First-principles data

formula & symmetry & method & result \\
\hline
low-temperature covellite (CuS) & - & r2SCAN & mean Bader basin volume (Cu) 13.2 Å³; mean Bader basin volume (S) 20.3 Å³ \\
CuGePSe & R3m & r2SCAN & interband ε2 (3 eV) 10; interband ε2 (5 eV) 12 \\
ScZrNiRu & Pmmm & r2SCAN & volume 16.4 Å³/atom \\
Na2Si2O5 & P21/c & r2SCAN & elastic constant (C11) 123 GPa; elastic constant (C12) 18.9 GPa; elastic constant (C13) 29.3 GPa; elastic constant (C22) 99.4 GPa; elastic constant (C23) 22.3 GPa; elastic constant (C33) 85.3 GPa \\
CoNiCu2 & R3m & r2SCAN & mean Bader charge (Co) 0.10 e; mean Bader charge (Ni) -0.08 e; mean Bader charge (Cu) -0.01 e \\
La2YSb3 & P-3m1 & r²SCAN+rVV10 & elastic constant (C11) 104 GPa; elastic constant (C12) 30.6 GPa; elastic constant (C13) 44.5 GPa; elastic constant (C33) 90.6 GPa; elastic constant (C44) 50.3 GPa; elastic constant (C14) 19.5 GPa \\
V6IrAl & Amm2 & r2SCAN & electrons per atom (filled shells, V 3d) 4.0; band centre from the Fermi level (filled shells, V 3d) -1.67 eV; electrons per atom (filled shells, Ir 5d) 7.8; band centre from the Fermi level (filled shells, Ir 5d) -4.10 eV; electrons per atom (filled shells, Al 3p) 2.7; band centre from the Fermi level (filled shells, Al 3p) -3.07 eV \\
NaNiFeF6 & P-31c & r²SCAN+U & elastic constant (C11) 112 GPa; elastic constant (C12) 52.1 GPa; elastic constant (C13) 29.5 GPa; elastic constant (C33) 44.7 GPa; elastic constant (C44) 22.6 GPa; elastic constant (C15) 3.8 GPa \\
ZrVAl6 & P4/mmm & r2SCAN & states at the Fermi level per eV per atom of its element (Zr 4d) 0.56; states at the Fermi level per eV per atom of its element (V 3d) 0.92; states at the Fermi level per eV per atom of its element (Al 3p) 0.074 \\
ZnCoMnF6 & P-31c & r²SCAN+U & net moment 0.22 μB/atom \\
Pd4Ga & Fdd2 & r2SCAN & absorption of a small sphere in water (400 to 700 nm) 17 μm²/μm³; absorption of a small sphere in water (700 to 1350 nm) 4.6 μm²/μm³ \\
TlFeMo2O8 & P-3m1 & HSE06 & calculated least direct gap 3.61 eV; calculated band gap with spin-orbit coupling 3.55 eV \\
Gd4NS3Cl3 & P63mc & r2SCAN & volume 22.0 Å³/atom \\
Ba3ZnAl4 & Pmmn & r2SCAN & volume 31.5 Å³/atom \\
TlIrIO6 & P312 & r2SCAN & distance to the next valence band of its spin 0.20 eV \\
Sr2UHfN4 & P2/m & r2SCAN & net moment 0.00 μB/atom \\